r2SCAN meta-GGA run on TiNb2O7 in Cm finished: mean Bader charge (Ti) = 2.35 e, mean Bader charge (Nb) = 2.89 e, mean Bader charge (O) = -1.16 e
r2SCAN meta-GGA run on Na₃CeSb₂S₆ in C2/m, monoclinic finished: mean Bader charge (Na) = 0.86 e, mean Bader charge (Ce) = 1.86 e, mean Bader charge (Sb) = 1.30 e, mean Bader charge (S) = -1.18 e
r2SCAN meta-GGA run on zirconium gallium germanide ZrGaGe in Cmcm, orthorhombic finished: mean Bader charge (Zr) = 1.38 e, mean Bader charge (Ga) = -0.39 e, mean Bader charge (Ge) = -0.99 e
r2SCAN+rVV10 run on cesium potassium indium antimonide Cs₂KInSb₂ in Ibam, orthorhombic finished: mean Bader charge (Cs) = 0.70 e, mean Bader charge (K) = 0.72 e, mean Bader charge (In) = 0.40 e, mean Bader charge (Sb) = -1.26 e